Simulation summary

| Crystal | Symmetry | Case | Method | Remark | Result |
|---|---|---|---|---|---|
| Mg2CdS3 | Cmc21, No. 36 | - | B3LYP | doubtful: it includes the strain energy of another functional's geometry | energy of mixing from CdS and MgS in the P63mc structure -0.196 meV/atom |
| Ag3Zn | Pm-3m | (111) surface, 9.2 Å film | vdW-DF | - | density of states within about 0.2 eV of the Fermi level 0.422 states/eV per atom |
| InGaZnO4 | R3m, No. 160 | Ga_Zn[0] defect, periodic cell with 28 atoms | LDA | - | mean outward shift of the defect site's first shell of neighbours -0.088 Å; largest shift of a host atom 0.093 Å |
| Mo3CrN4(11-20) surface | P-6m2, No. 187 | t_film = 7.0 Å | r²SCAN | doubtful | work function 4.27 eV |
| Zr3TiS8 | - | two-dimensional (2D) nanosheet | SevenNet-0 (machine-learned potential) | - | formation energy -1.43 eV per atom |
| cubic WO3 | - | - | GGA-PBEsol | - | shear modulus (Hill average) 131.8 GPa; Young's modulus (Hill average) 335.8 GPa; elastic constant C11 650.1 GPa; elastic constant C12 45.97 GPa; elastic constant C44 69.86 GPa; Poisson's ratio (Hill average) 0.274 |
| HfZrS2Se2 | P2/m | sheet, 1 layer | LDA | - | hole mass (harmonic mean over directions) 0.177 m_e |
| ScYO3(100) surface | C2/m, No. 12 | t_film = 5.8 Å | RPBE | doubtful: it includes the strain energy of another functional's geometry | surface energy 0.65 J/m² |
| CdHgSSe | R3m | Zn substituting for Cd, 1 in 7 | GGA-PBEsol | - | substitution energy -0.27 eV |
| RuNiGeSi | P21, No. 4 | - | PET-OMat-S (machine-learned potential) | - | shear modulus (Hill average) 70.79 GPa; Young's modulus (Hill average) 186.7 GPa |
| TiWAl6 | P4/mmm, No. 123 | Sc_Ti defect, sublattice concentration 1/4 | r²SCAN | doubtful: it includes the strain energy of another functional's geometry | substitution energy 0.40 eV |
| W2CoNi | Pmmm, No. 47 | - | LDA | - | density of states within about 0.4 eV of the Fermi level 0.781 states/eV per atom |